Simulation summary

At the r2SCAN meta-GGA level, GaIn₅N₃As₃ (P3m1, trigonal) (pressurized to 5 GPa) shows a (V − V0)/V0 of -4.269 %.